Calculated properties

With PBE0, we obtain for a Zn-for-Al substitution (ZnAl) (site 2 of 4) in kyanite (Al2O5Si) (1 in 8) a computed widest gap near the Fermi level of 6.041 eV, a computed gap between filled and empty levels of 1.724 eV, a net spin moment of the cell of 1 μB and a largest spin moment on one atom of 0.430 μB. Measurements on undoped Al2O5Si (kyanite, P-1) find a band gap of 9.4 eV (300 K, normal-incidence specular reflectance). With rev-vdW-DF2, we obtain for a 2D sheet of triclinic ordered ReSe0.5Te1.5 (space group P-1, No. 2) (2 layers) an ionization energy of 4.75 eV. Calculations on a neutral vacancy on the O sublattice (VO) (site 2 of 3) in monoclinic AsBaO5Sc (space group C2/c, No. 15) (32-atom cell, from the pure elements) with HSE06 yield a formation energy of 2.98 eV. Calculations on a slab model of the (100) surface of FeCo4Ge (iron cobalt germanide) (about 15 Å thick (on the ordered crystal's own axes), with Pt for the outermost Co) with GGA-PBEsol yield a mean distance to the nearest neighbour of 2.454 Å, a height between the outermost atoms of 13.97 Å and a distance from a replaced site to the nearest atom of the rest of the film of 2.532 Å. Calculations on the orthorhombic CKNS (010) surface (16.4 Å film) with r²SCAN yield an electron affinity of 1.58 eV. With r²SCAN, we obtain for a slab model of the (11-20) surface of Au2InSn intermetallic (about 8 Å thick (on the ordered crystal's own axes), with Bi for the outermost In) a density of states within about 0.2 eV of the Fermi level of 0.407 states/eV per atom. With GGA-PBEsol, we obtain for BaZnIn4 (space group P21/m) a lattice constant a of 4.655 Å, a lattice constant b of 7.499 Å and a lattice constant c of 9.238 Å. Calculations on Sr2PdCu4Sb3 (space group C222) with MS0 yield a density of states within about 0.4 eV of the Fermi level of 0.289 states/eV per atom. Calculations on the (101) face of tetragonal Zr2Co2Au intermetallic (space group P4/mbm, No. 127) (10.3 Å film) with LDA yield a work function of 3.92 eV. With GGA-PBEsol, we obtain for In substituting for Mg in Mg2Ni3As (space group P63/mmc) (1 in 12) a density of states within about 0.4 eV of the Fermi level of 0.518 states/eV per atom. Calculations on a neutral Sn vacancy in In6GaSn2 (space group C2/m) (27-atom cell) with r²SCAN yield a mean outward shift of the defect site's first shell of neighbours of -0.169 Å and a largest shift of a host atom of 0.474 Å. Calculations on the (100) surface of Fe2CoPt (space group I-4m2) (5.4 Å film) with HSE06 (remark: doubtful: it includes the strain energy of another functional's geometry) yield a surface energy of 1.82 J/m². With HISS, we obtain for hexagonal Co4Cu intermetallic (space group P-6m2, No. 187) (remark: doubtful: the cell isn't fully relaxed) a density of states within about 0.4 eV of the Fermi level of 0.325 states/eV per atom, a spin polarisation near the Fermi level of -32.08 % and a largest spin moment on one atom of 2.184 μB. With r²SCAN, we obtain for a Li-for-Mg substitution (LiMg) in hexagonal Mg2Pd3Sn3 intermetallic (space group P63/mcm, No. 193) (1 in 8) a substitution energy of -0.23 eV. Calculations on La8AsP3Se4 (space group C2) with r²SCAN yield a formation energy of -2.12 eV per atom. Calculations on tetragonal Sc3PdNi2 intermetallic (space group P4/mmm, No. 123) with r²SCAN yield a density of states within about 0.4 eV of the Fermi level of 0.637 states/eV per atom.